First-principles data

At the AM05+SOC level, cubic Ti3AlC (Pm-3m, cubic) shows a density of states within about 0.2 eV of the Fermi level of 0.582 states/eV per atom.